| compound | system | theory | remark | result |
|---|---|---|---|---|
| hydroxylated m-HfO2(-111) surface with terminal OH, bridging OH and H2O coverages of 2.3, 2.3 and 2.3 nm⁻² | surface O atom (bonded to 2 H and Hf; donating an H bond to O; 0.3 Å above the adsorbate-free surface's top heavy atom; one of 2 alike) beside intact adsorbed hexafluoroacetylacetone (enol), coverage 0.76 per nm² | PBEsol ΔSCF on r2SCAN+rVV10 geometries | its lab check passed, but had no case like this; at best metastable, as a reacted form is lower; a bond of the surface opens | core-level O 1s binding energy (from the vacuum level of the adsorbate-free surface, calibrated to one measured line) 538.06 eV; core-level O 1s binding-energy shift (relative to the substrate's own line) 3.18 eV |
| Si(100)-(2×1) with one OH and one H coadsorbed on each dimer in a non-alternating arrangement along the row | surface O atom (bonded to Si, and to Hf of the adsorbate; 0.2 Å above the adsorbate-free surface's top heavy atom) beside reacted Hf(NEt2)4 (turned into C16H41HfN4 (with H from the slab, on O)), coverage 0.42 per nm² | HSE06 ΔSCF on r2SCAN+rVV10 geometries | its lab check passed, but had no case like this; the surface is metastable, as it has a lower form; other products may be lower | core-level O 1s binding energy (from the vacuum level of the adsorbate-free surface, calibrated to one measured line) 534.55 eV |
| uncovered (111) face of aluminum | O atom (in CO; bonded to C) of the adsorbed product of the step Ni(CO)4 → Ni(CO)3* + CO*, coverage 0.91 per nm² | PBEsol ΔSCF on r2SCAN+rVV10 geometries | its lab check passed, but had no case like this; the product may have lower forms | core-level O 1s binding energy (from the Fermi level, calibrated to one measured line) 532.53 eV |
| bare non-crystalline Al2O3 | O atom (bonded to H and C; donating an H bond to O) of intact adsorbed acetic acid, coverage 0.90 per nm² | PBEsol ΔSCF on r2SCAN+rVV10 geometries | one small patch, and a learned potential made the glass; at best metastable, as a reacted form is lower | core-level O 1s binding energy (from the vacuum level of the adsorbate-free surface, calibrated to one measured line) 539.93 eV; core-level O 1s binding-energy shift (relative to the substrate's own line) 3.04 eV |